First-principles data

## Ti-Zn-Ga compound Ti6ZnGa (Pm-3), +4.5% (001) biaxial strain
LDA (VWN) results
density of states N(E) averaged over approximately EF ± 0.2 eV: 1.093 states/eV per atom